With r²SCAN, we obtain for Mg2In8Al in P4/mmm a L* value of 95, a CIELAB a* of 0.00, a CIE b* of 0.00 and a chroma (C*ab) of 0.00.
Calculations on monoclinic CsTaCl6 in C2/c with r2SCAN+rVV10 yield an effective mass of holes at an angle of 14° to [101] of 5.2 m_e, a hole eff. mass (b direction) of 11 m_e and an effective mass of holes at an angle of 14° to [10−1] of 12 m_e.